Calculated properties

compound	symmetry	case	functional	remark	result
the aqueous oxidation of the In-P bond of In(OH)2(H2O)-PH2 (a cluster model of InP) by H2O2	-	1 further explicit water, etchant at 1 mol/L, multistep oxidation	DLPNO-CCSD(T)/CBS//B3LYP-D4 plus ωB97M-V/SMD solvation	this method missed its lab check; includes the metal's uptake of water; the metal may hold too few waters	ΔG(separated reactants → reactant complex) at 25 °C 4.4 kJ/mol; Gibbs energy of the first transition state relative to the separated reactants (P-O forms, O-O breaks and H transfer, 25 °C) 99.5 kJ/mol; relative Gibbs free energy of INT1 vs. separated reactants (bond intact, oxidant split, no new non-water group on the metal, 25 °C) -315.4 kJ/mol; ΔG of TS2 vs. separated reactants (In–O formation, 25 °C) -307.5 kJ/mol; Gibbs energy of the second intermediate relative to the separated reactants (with the bond whole and a new group other than water on the metal after the oxidant has split, 25 °C) -316.5 kJ/mol; Gibbs energy of the third intermediate relative to the separated reactants (with the bond whole and a new group other than water on the metal after the oxidant has split, 25 °C) -293.1 kJ/mol
O vacancy with added N near the amorphous SiO2/amorphous InGaZnO4 interface	-	6.4 Å from interface 1 on the amorphous InGaZnO4 side	HISS	one site in one model; a nearby site is lower; a lower state of another sort isn't counted; a lower structure may be missing; the defect moves or rebonds away from this site; includes a wider rearrangement of the stack; an unsure charge correction; not checked against measurements	energy change on passivation, atoms exchanged with N2 molecules, Fermi level at midgap of amorphous InGaZnO4 (negative if exothermic) -1.17 eV; ΔE of the reaction defect + NH3 → passivated defect + 3/2 H2 at E_F = midgap of amorphous InGaZnO4 (ΔE < 0 exothermic) 0.05 eV
monocation [VO(C2H4NO2)(H2O)3]⁺ in water solution	-	distorted octahedral, doublet, ligand bound by 1 amine N and 1 carboxyl O; ligand, in any protonation state: glycinate	ωB97M-V/SMD//B3LYP-D4 with no outer waters	-	ligand carboxyl O–V Wiberg bond order 0.49; V–N(amine) Wiberg bond index 0.41; V–O(oxo) WBI 2.10; minimum V–water Wiberg bond order 0.15; highest WBI among the V–H2O bonds 0.30
gaseous In(OiPr)3	-	name: triisopropoxoindium	binary-encounter-Bethe (BEB) theory on G0W0 levels//ωB97X-D3(BJ)	not checked against measurements	Maxwellian-averaged ionization rate coefficient at an electron temperature of 2 eV 6.8e-16 m³/s; Maxwellian-averaged ionization rate coefficient at an electron temperature of 3 eV 6e-15 m³/s; Maxwellian-averaged ionization rate coefficient at an electron temperature of 5 eV 4.2e-14 m³/s; Maxwellian-averaged ionization rate coefficient at an electron temperature of 10 eV 2.3e-13 m³/s
a free-standing (001) film of 6 cation layers cut from monoclinic (P21/c) HfO2	-	2×1 cell, bare, doped with 2 Lu for Hf and 1 O vacancy per 53 Å² cell, dopants in the outermost cation layer	LDA on r2SCAN+rVV10 geometries	the same calculation in r2SCAN+rVV10 missed its lab check	E_seg(Lu) vs. slab center, negative means segregation is favored -1.031 eV per Lu
substitutional niobium (Nb_Hf) near the interface in an amorphous HfO2-on-SiO2 stack, both layers amorphous	-	layer: amorphous HfO2, distance from interface 2: 0.2 Å, bonded atoms: 7 O	HSE06	one site in one model	total spin moment in charge state -1 0.00 μB; shortest bond length of the Nb atom, to O, charge state -1 1.859 Å; partial charge of the niobium atom from intrinsic atomic orbitals, charge state -1 1.33 e
amorphous HfO2 with 6.7 OH per nm²	-	C atom (in C4H10O3P; bonded to 2 H, C and P) of reacted BuPO3H2 (split into C4H10O3P (on Hf) and H (on O)), coverage 0.42 per nm²	PBEsol ΔSCF on r2SCAN+rVV10 geometries	not checked against measurements; one small patch, and a learned potential made the glass; other products may be lower	core-level C 1s binding-energy shift (relative to C bonded to 2 H, C and P in gaseous BuPO3H2) -1.42 eV
monoclinic zirconia	P21/c, no. 14	(C(O) + C(O)) complex, charge -1, spin 1/2, on the O site with 4 Zr at a mean 2.21 Å and the O site with 3 Zr at a mean 2.09 Å, about C1 symmetry, nucleus: C with 1 C at 1.44 Å and 4 Zr at 2.14 to 2.41 Å, part of the defect, 1.44 Å from the atom with the most spin	PBEsol on HSE06 geometries	this charge is never the stable one	¹³C Fermi contact term a -3.46 MHz; ¹³C anisotropic hyperfine parameter b (A∥ = a + 2b) 14.2 MHz; Voronoi spin population of the atom 0.183 electrons
vacuum-separated Hf0.5Zr0.5O2 (100) slab containing 6 cation planes and constructed from the nonpolar orthorhombic structure (space group Pbcn)	-	indices based on a 4.9 × 5.7 × 5.2 Å unit cell, layered Hf/Zr ordering, 1 adsorbed HF per face, 30 Å² surface cell	one-shot HSE06 on r2SCAN+rVV10 orbitals and geometries	not checked against measurements; the bare film is only metastable; sensitive to the arrangement of H	ΔIP vs. bare film (bulk VBM reference, mean of both surfaces) 0.32 eV
amorphous 1:3:2 indium-gallium-zinc oxide	-	O atom (bonded to 1 Ga and 3 Zn; 2.58 Å from the defect) at interstitial H (charge -1; as H on metal; nearest metals Zn at 1.7 Å, Zn at 1.7 Å, Ga at 2.6 Å, Ga at 3.0 Å and Zn at 3.6 Å)	LAK on r2SCAN geometries	such values missed their lab check; a learned potential made the glass; usually not the lowest form at this charge	electric quadrupole coupling constant C_Q of the O-17 nucleus 2.46 MHz
β-ZrF4(100) bearing one additional ZrF4 unit	-	reaction Zr* + 4 F* + NMe3(g) → ZrF4(NMe3)(g) at the added Zr atom (originally bonded to 6 F), surface area of 1.54 nm² per cell	r2SCAN+rVV10	not checked against measurements	overall reaction energy, normalized per atom removed 0.80 eV
amorphous 2:1:2 indium-gallium-zinc oxide	-	O atom (bonded to 3 In and 1 Zn; 3.50 Å from the defect) at an O vacancy (charge 0; the missing O was bonded to 2 In and 2 Ga; nearest metals In at 1.9 Å, Ga at 2.1 Å, Ga at 2.2 Å, In at 2.4 Å and Zn at 2.9 Å)	r2SCAN	such values missed their lab check; a learned potential made the glass; it may ionize in a larger cell	electric quadrupole coupling constant C_Q of the O-17 nucleus -3.59 MHz; quadrupole asymmetry parameter η 0.79
outward diffusion of O at the Al-terminated Al3Ta(110) surface	-	1.4 O atoms/nm², from its most stable site 2.15 to 5 Å deep to that up to 2.15 Å deep	rev-vdW-DF2	not checked against measurements; not the effective barrier, as the route passes a lower minimum that would trap the atom	transition-state energy relative to the initial state, excluding zero-point energy 0.41 eV
Q³ α-cristobalite SiO2(101) surface (4.9 SiOH nm⁻²)	-	band of the O-H stretch of weakly hydrogen-bonded OH bonded to Si (the lower in wavenumber of 2 such; one mode per cell) at the reacting site before the step O-H* + Hf(MeCp)2Me(OMe) → O-Hf(MeCp)2(OMe)* + CH4, in-plane cell area of 1.6 nm²	PBEsol	-	bond length averaged over the stretching bonds 0.984 Å
a shorted capacitor of polar (Pca21) Hf0.5Zr0.5O2 (111) between Pt(111) electrodes	-	6 cation planes thick, ordered alloy, fcc Pt strained to fit the film, abrupt single-domain model, polarization counted from cubic fluorite, with 1/2 O added for each outermost cation at its top interface, polarized toward the top interface	PBEsol with a finer k-mesh on r2SCAN+rVV10 geometries	not checked against measurements; an electrode reconstructed; the film became distorted at an interface; an electrode reconstructed in the reference capacitor; includes any change in the interface's reconstruction	uncorrected change in energy on oxygen uptake by the stoichiometric interface, with O2 at 0 K as reference -1.55 eV per O added
amorphous Ga-Zn oxide (Ga:Zn = 5:1)	-	O atom (bonded to 2 Ga and 1 Zn; 3.67 Å from the defect) at interstitial H (charge +1; as a hydroxyl; nearest metals Ga at 2.4 Å, Ga at 2.4 Å, Ga at 2.5 Å, Ga at 2.9 Å and Zn at 3.1 Å)	r2SCAN	such values missed their lab check; a learned potential made the glass	electric quadrupole coupling constant C_Q of the O-17 nucleus 6.20 MHz; quadrupole asymmetry parameter η 0.18
hexagonal germanium dioxide	-	(Al(Ge) + P(Ge)) complex, charge 0, C1 symmetry, local vibrational mode: the 9th highest of 12, in a phonon gap	r2SCAN	its lab check passed, but had no case like this	harmonic wavenumber ν̃ 409 cm^-1
amorphous indium-gallium oxide (1:2 In:Ga)	-	O atom (bonded to 2 In and 1 Ga at 1.85 to 2.35 Å), quenched structure 8, no defects	LAK on r2SCAN geometries	such values missed their lab check; a learned potential made the glass	electric quadrupole coupling constant C_Q of the O-17 nucleus 5.23 MHz
the gas-phase ligand exchange TiH2Br2 + BH3 → TiH3Br + BH2Br	-	-	collision-limit rate theory on ωB97M-V//ωB97X-D3(BJ)	not checked against measurements; no saddle was found, and the real rate may be far lower; the pair may be trapped as a complex	log10 of an upper limit on the reaction probability per collision at 100 °C in the high-pressure limit -15.4; log10 of an upper limit on the reaction probability per collision at 200 °C in the high-pressure limit -12.1; log10 of an upper limit on the reaction probability per collision at 300 °C in the high-pressure limit -9.9; log10 of an upper limit on the reaction probability per collision at 400 °C in the high-pressure limit -8.3
5-atom iron cluster supported on monolayer HfS2 in the 1T phase	-	lowest-lying isomer found, unreacted with the support	r2SCAN+rVV10	this method missed its lab check; rests on an intact structure that is metastable against reacting with the surface; the flat form isn't level	energy to split into supported clusters of 3 and 2 atoms 0.37 eV
third transition state in the aqueous cleavage of the B-N bond of B(NH2)2-NHB(NH2)2 (a cluster model of boron nitride) by F⁻	-	3 further explicit waters, etchant at 1 mol/L, associative path; at this point: B-N breaks	ωB97M-V/SMD//B3LYP-D4	-	WBI of the B–N bond to the leaving group 0.23; IAO charge on the central B atom 0.88 e; net atomic charge of the leaving N from IAO population analysis -0.79 e
reaction Si2Cl6* → 2 SiCl3* on Si-terminated IrSi(011) (axes b < a < c) precovered with 3.8 PF3 per nm²	-	in-plane cell area 1.57 nm²	r2SCAN+rVV10//rev-vdW-DF2	the same calculation in rev-vdW-DF2 missed its lab check on clean surfaces' barriers; only an estimate, as no saddle converged; the clean surface's value is doubtful; it binds differently on the clean surface	transition-state energy relative to that on the clean surface, both referenced to the gas phase 1.52 eV
CdTe (F-43m) with N on 3.12% of the Te sites (4.5×10²⁰ cm⁻³)	-	periodic array of neutral dopants, at the undoped r2SCAN+rVV10 lattice, no spin-orbit coupling	LAK on r2SCAN geometries	the same calculation in HSE06 missed its lab check	shift of the absorption edge to higher energy -0.004 eV; hole conductivity effective mass 0.661 mₑ; bare free-carrier plasmon energy 0.970 eV
single Pd adatom at a square-microfacet (A-type) step on the Al(111) surface	-	-	RPBE	the same calculation in r2SCAN+rVV10 missed its lab check on barriers; the adatom is metastable, as it's lower once it enters or rearranges the surface	diffusion barrier for hops on the terrace above the step 0.080 eV; step-edge diffusion barrier (hopping along the step's foot) 0.549 eV; step-descent barrier by hopping, from the upper step edge 0.576 eV; Schwoebel barrier for hopping over the step edge (descent saddle less terrace saddle) 0.430 eV; descent saddle-point energy for the exchange mechanism, relative to the upper-edge adsorption site 0.030 eV; Schwoebel barrier for exchange at the step edge (descent saddle less terrace saddle) -0.116 eV